First-principles data

With r2SCAN+U, we obtain for BiZnFeO₅ in P2₁/c a principal EFG component Vzz at the Bi site of -14.3 ×10²¹ V/m², a Bi-site field-gradient asymmetry parameter of 0.40, a magnitude of the Bi quadrupole coupling constant of 146 MHz, a maximum bismuth nuclear quadrupole resonance (NQR) frequency of 24.1 MHz, a principal EFG component Vzz at the Zn site of 6.20 ×10²¹ V/m² and a Zn-site field-gradient asymmetry parameter of 0.16. Calculations on Sc₃NiPt₂In₃ in P6̄2m with r²SCAN yield a principal EFG component Vzz at the Sc site of 2.47 ×10²¹ V/m², a Sc-site field-gradient asymmetry parameter of 0.18, a magnitude of the Sc quadrupole coupling constant of 13.1 MHz, a maximum scandium nuclear quadrupole resonance (NQR) frequency of 2.81 MHz, a principal EFG component Vzz at the Ni site of 3.36 ×10²¹ V/m² and a Ni-site field-gradient asymmetry parameter of 0.00.